compound, symmetry, theory, result
PdTi2Zr, #123, r²SCAN, absorption of a small sphere in water (400 to 700 nm) 15 μm²/μm³; absorption of a small sphere in water (700 to 1350 nm) 4.0 μm²/μm³
NaInCl2F2, P2/c, r²SCAN, energy above hull 43 meV/atom; cohesive energy 3.53 eV/atom; density 3.54 g/cm³
potassium yttrium borohydride, #63, r²SCAN + spin-orbit coupling, valence spin splitting 0.00 meV; valence spin splitting coefficient α 0.00 eV Å; conduction spin splitting 0.00 meV; conduction spin splitting coefficient α 0.00 eV Å
ordered Sr0.5Ca0.5MgIn2, #166, r²SCAN, permittivity at 633 nm (ε1) -5.0; permittivity at 633 nm (ε2) 25
InNi2Si, #194, r²SCAN, quadrupole coupling size (In) 15.7 MHz; highest NQR line (In) 2.62 MHz; field gradient Vzz (Si) 7.05 ×10²¹ V/m²; field gradient's asymmetry (Si) 0.00
CuYSe2, #1, r²SCAN, "electrons per atom (filled shells, Y 4d) 1.8; electrons per atom (filled shells, Cu 3d) 9.8; band centre from the valence band top (filled shells, Cu 3d) -1.83 eV; electrons per atom (filled shells, Se 4p) 4.8; band centre from the valence band top (filled shells, Se 4p) -2.93 eV"
VZn2O4, #12, r²SCAN+U shifted to the HSE06 gap, onset of direct absorption at 1 per μm 2.95 eV; calculated onset above band gap 0.11 eV; onset of direct absorption at 10 per μm 4.06 eV; direct absorption at 589 nm 0.00 per μm; efficiency of an ideal solar cell 0.5 μm thick by direct absorption 4.5 %
Ga2Ru3Hf2, #12, r²SCAN, interband ε2 (3 eV) 18; interband ε2 (5 eV) 12
Sc2TeS2, #71, r²SCAN+rVV10, shear modulus 34.2 GPa; Young's modulus 85.3 GPa; Poisson ratio 0.25; density 3.77 g/cm³; hydrostatic bulk modulus 54.4 GPa; universal anisotropy index 0.89
In2CuTi, #123, r²SCAN, volume 17.8 Å³/atom
Ag2AcGe2, #139, r²SCAN, interband ε2 (0.5 eV) 9.9; interband ε2 (0.75 eV) 31; interband ε2 (1 eV) 34; interband ε2 (1.25 eV) 21; interband ε2 (1.5 eV) 17; interband ε2 (2 eV) 12
aluminum oxychloride, #29, r²SCAN+rVV10, hole density of states mass 3.0 m_e; effective density of valence states at 300 K 1.3e+20 per cm³; distance to the next valence band 0.05 eV